First-principles data

crystal; space group; system; method; remark; substitution energy [eV]
In3AlPAs3; Pm; Sn substituting for Al, 1 in 4; DFT-LDA; doubtful: it includes the strain energy of another functional's geometry; 1.4
β-NbPt3; -; substitutional Cd impurity at the Nb site (Cd_Nb) (site 2 of 2), site fraction 1/8; DFT (PBEsol); -; 2.0
BaSr2Pd; Cmcm; Ca substituting for Sr, 1 in 12; PET-OMat-S (machine-learned potential); -; 0.0
USi3; Pm-3m; Sr substituting for U, 1 in 8; DFT (r2SCAN); doubtful; 2.7
AlTi4; C2/c; substitutional Sn impurity at the Al site (Sn_Al), site fraction 1/6; hybrid DFT (HSE06); doubtful: it includes the strain energy of another functional's geometry; -0.3
CdHg3Se4; I-42m; substitutional Zn impurity at the Cd site (Zn_Cd), site fraction 1/4; DFT (r2SCAN); -; -0.1
IrSn; P-3m1; substitutional Pt impurity at the Ir site (Pt_Ir), site fraction 1/18; SevenNet-l3i5 (machine-learned potential); -; -0.8
Al2Co; P4/mmm; substitutional Zn impurity at the Al site (Zn_Al), site fraction 1/16; BEEF-vdW; doubtful: it includes the strain energy of another functional's geometry; 0.4
SnPtO4; P2/m; Bi substituting for Sn, 1 in 4; r²SCAN+rVV10; -; 3.0
Y3SnTe2; C2/m; Zr substituting for Y (site 2 of 2), 1 in 15; DFT-LDA; doubtful: it includes the strain energy of another functional's geometry; 1.5
Ta2NbWS8; P3m1; Sc substituting for Ta (site 2 of 2), 1 in 6; rVV10; -; -0.4
Pd4In3Al; R3; Zn substituting for In, 1 in 12; DFT (r2SCAN); doubtful; 0.4
BeHg5Te6; Cm; substitutional Ag impurity at the Hg site (Ag_Hg) (site 1 of 3), site fraction 1/15; DFT (r2SCAN); -; 0.5
Hf6N7Zr; C2/m; substitutional C impurity at the N site (C_N) (site 3 of 4), site fraction 1/21; OFR2; doubtful: it includes the strain energy of another functional's geometry; 1.2
CoMo2RuTa4; R-3m; substitutional Ti impurity at the Mo site (Ti_Mo), site fraction 1/8; MACE-MPA-0 (machine-learned potential); -; 0.6
GaAlBN3; P21, no. 4; zinc substitutional on boron, 1 in 6; MACE-MPA-0 (machine-learned potential); -; 2.5